With binary-encounter-Bethe (BEB) theory on G0W0 levels//ωB97X-D3(BJ), we obtain for gaseous C5Me5H (name: pentamethylcyclopentadiene) (remark: not checked against measurements) an electron-impact ionization rate coefficient (Maxwellian electrons, kT = 2 eV) of 1e-15 m³/s, an electron-impact ionization rate coefficient (Maxwellian electrons, kT = 3 eV) of 6.6e-15 m³/s, an electron-impact ionization rate coefficient (Maxwellian electrons, kT = 5 eV) of 3.9e-14 m³/s and an electron-impact ionization rate coefficient (Maxwellian electrons, kT = 10 eV) of 2e-13 m³/s.

With RPBE//r²SCAN+rVV10, we obtain for the reaction O-H* + O-Ni(acac)* → (O)2Ni* + Hacac (later ligand exchange; following O-H* + Ni(acac)2 → O-Ni(acac)* + Hacac; the grafted Ni is bonded to one O, one OH and one Si of the surface) on a-SiO<sub>2</sub> with 4.1 OH/nm² (1.45 nm² cell) (remark: not checked against measurements; a second program differs on some of this step's energies; a structure isn't fully relaxed; its electronic state is in doubt; one patch of a glass that a learned potential made) a reaction energy (to the separated products) of 2.08 eV and a desorption energy of the gaseous product of 1.41 eV.

Calculations on C replacing O in monoclinic zirconium dioxide (on the O site with 4 Zr neighbours at a mean 2.21 Å, net spin 0 μB at charge 0 and 1 μB at charge -1, in a metastable form at charge 0) with HISS (remark: one charge is never the lowest (negative U); a lower electronic state was found; such values missed their lab check) yield a vertical photoionization energy (electron release from charge -1) of 4.84 eV.

Calculations on an O atom (bonded to 2 In and 1 Ga; 3.72 Å from the defect) at an O vacancy (charge 0; the missing O was bonded to 1 In and 2 Ga; nearest metals In at 1.7 Å, Ga at 1.8 Å, Ga at 2.8 Å, Ga at 3.1 Å and In at 3.3 Å) in a-In-Ga-O (cation ratio In:Ga = 1:2) with DFT-r2SCAN (remark: not checked against measurements; a learned potential made the glass; includes a lasting rearrangement of the glass; with the core hole its sign may differ) yield an initial-state O 1s binding-energy shift (relative to its element's mean in the defect-free film) of -0.15 eV and an initial-state O 1s binding-energy shift (relative to the same atom without the defect) of -0.18 eV.

Calculations on Sn–O bond cleavage in SnF<sub>3</sub>-OSn(OH)<sub>3</sub> (a cluster model of SnO<sub>2</sub>) by OH⁻ in aqueous solution (3 further explicit waters, etchant at 1 mol/L, hydrolysis) with PBE0-D3(BJ)/SMD//B3LYP-D4 (remark: this method missed its lab check; includes the metal's uptake of water; the metal may hold too few waters; forms with a further bridge, which can be much lower, were left out) yield a Gibbs energy of the reactant complex relative to the separated reactants (25 °C) of -223.6 kJ/mol, a Gibbs energy of the transition state relative to the separated reactants (Sn-O breaks, 25 °C) of -155.5 kJ/mol and a Gibbs energy of the product complex relative to the separated reactants (25 °C) of -188.8 kJ/mol.

With PBEsol ΔSCF on r²SCAN geometries, we obtain for Mg on Al's site next to Sr on La's site in rhombohedral LaAlO3 in R-3c (charge 0, atom: Mg with 6 O at 1.96 to 2.19 Å, part of the defect) (remark: such values missed their lab check, which had only other elements; the frozen core may make Mg's shifts 10 to 20% too large) a core-level Mg 2p binding-energy shift (relative to Mg on Al's site at charge -1) of 0.49 eV.

With DFT-r2SCAN, we obtain for a Ga atom (bonded to 4 O; 2.92 Å from the defect) at an O vacancy (charge +2; the missing O was bonded to 1 In and 2 Ga; nearest metals In at 2.2 Å, Ga at 2.4 Å, Ga at 2.8 Å, Ga at 2.9 Å and Zn at 3.0 Å) in amorphous In-Ga-Zn-O (In:Ga:Zn = 1:3:2) (remark: such values missed their lab check; a learned potential made the glass; the sign means little, as η is near 1) a quadrupole coupling C_Q of ⁷¹Ga of 19.3 MHz and a field-gradient asymmetry η of 0.96.

Calculations on a one-layer AgAlP<sub>2</sub>S<sub>6</sub> sheet adopting the CuInP<sub>2</sub>S<sub>6</sub> structure (relaxed from a polar start, dipole pointing up) with r²SCAN+rVV10 (remark: it has no polar well) yield a lattice constant of 6.017 Å.

Calculations on initially bare monoclinic WO3(001), after replacing 3.7 O per nm² by 2 Br each (1.08 nm² cell) with r²SCAN+rVV10 yield a number of broken back bonds in the cell of 0.

Calculations on the V_Ga(H)_2 defect near the interface of an Al<sub>2</sub>O<sub>3</sub> overlayer on GaN(0001) (0.8 Å into the GaN from interface 1, the Ga face, (0001), of GaN against Al2O3) with DFT-r2SCAN (remark: one site in one model; a broken-symmetry spin state; not checked against measurements) yield a binding energy (positive if bound) relative to 2 free H atoms (charge 0 before and after) of 9.52 eV.

Calculations on GaAlAs<sub>2</sub> in the P-4m2 structure with 6.25% substitution of Ga by Mg (6.8×10²⁰ cm⁻³) (ordered alloy, periodic array of neutral dopants, at the undoped r2SCAN lattice, no spin-orbit coupling) with HSE06 on r²SCAN geometries (remark: not checked against measurements) yield a number of free holes per dopant of 1 and a theoretical band gap of the undoped host of 1.825 eV.

With RPBE on rescaled rev-vdW-DF2 geometries, we obtain for a substitutional Ni impurity at a lattice site 0.3 Å beneath the (10-11) surface of Ru (remark: the same calculation in rev-vdW-DF2 missed its lab check on pure metals) a substitution energy (Ni taken from ferromagnetic solid Ni, Ru returned to solid Ru) of -0.19 eV and a segregation energy (from the like site 4.4 Å deep, negative if this site is favored) of -0.53 eV.

With rev-vdW-DF2, we obtain for the band of the antisymmetric C-H stretch of CH3 bonded to C (one mode per cell) at the reacting site before the step Et* + H* → C2H6 (earlier: C2H6 dissociates at a bond to H) on Mo(110) with no preadsorbed species (1.1 nm² cell) a mean length of the stretching bonds of 1.100 Å.

With DFT-HSE06, we obtain for Mg replacing Si neighboring Mg replacing Si in 4H-silicon carbide (4H polytype, charge 0, spin 2, on the hexagonal site of Si and the quasi-cubic site of Si, about C1 symmetry, nucleus: Mg with 4 C at 2.05 to 2.15 Å, part of the defect, 2.09 Å from the atom with the most spin) (remark: a state with opposed spins is lower; the ground state is unsure) a quadrupole coupling eQVzz/h of ²⁵Mg of -13.7 MHz, a field-gradient asymmetry η of 0.74, a net spin on the atom (in its Voronoi cell) of 0.076 electrons, a net s spin on the atom (in its PAW sphere) of -0.005 electrons, a net p spin on the atom (in its PAW sphere) of 0.026 electrons and a net d spin on the atom (in its PAW sphere) of 0.012 electrons.

With ωB97M-V//r²SCAN+rVV10, we obtain for MoCl<sub>5</sub> adsorbed on fluorinated bixbyite In<sub>2</sub>O<sub>3</sub>(111) with 3.4 bridging F per nm² (coverage 0.56 per nm², intact) (remark: not checked against measurements; at best metastable, as a reacted form is lower in r2SCAN+rVV10; a bond of the surface opens) an adsorption energy (negative if bound) of -2.50 eV.

With ωB97M-V//ωB97X-D3(BJ), we obtain for the post-reaction adduct of Co(acetylacetonate)2 + SiH<sub>2</sub>I<sub>2</sub> → Co(acetylacetonate)I + SiH<sub>2</sub>IOC(CH<sub>3</sub>)(CHC(CH<sub>3</sub>)(O)) in the gas phase (quartet; acac: acetylacetonate) (remark: not checked against measurements) an enthalpy at 298 K relative to the separated reactants of -92.4 kJ/mol.